Hf2Pt3 in I4/mmm was studied in HSE06, where its calculated band-gap energy equals 0.00 eV.
LiNaSeO₄ in I-4 was studied in HSEsol, where its calculated band-gap energy equals 6.10 eV.
LaScPt2Ge2 in P-3m1 was studied in PBEsol, where its calculated band-gap energy equals 0.00 eV.
the Al₂RhLa(110) surface in Cmcm (thickness t = 11.8 Å) was studied in HSE06, where its calculated band-gap energy equals 0.00 eV.